Simulation summary

## Ba₂BiFeS₅ in Pnma
HSEsol results
remark: in its own antiferromagnetic order
magnetic moment per atom: 0.00 Bohr magnetons per atom

## CaCu5-type lanthanum pentanickel in P6/mmm
rVV10 results
magnetic moment per atom: 0.24 Bohr magnetons per atom

## GdAg₂ in I4/mmm
r2SCAN+rVV10 results
remark: in its own antiferromagnetic order
magnetic moment per atom: 0.00 Bohr magnetons per atom

## Ni₃Si (trinickel silicide) in Pm3̄m
rev-vdW-DF2 results
magnetic moment per atom: 0.00 Bohr magnetons per atom